compound & symmetry & case & theory & cell length a [Å] & unit cell dimension b [Å] & lattice parameter c [Å] & volumetric mass density [g/cm³] & mean nearest-neighbour (NN) spacing [Å] & shortest center-to-vertex distance in the Ca coordination polyhedron [Å] \\
\hline
Ca$_3$MgO$_4$ & Cmmm & uniaxial strain ε = +1.6% along [001] & DFT-r2SCAN & 6.584 & 9.287 & 3.354 & 3.376 & 2.294 & 2.323 \\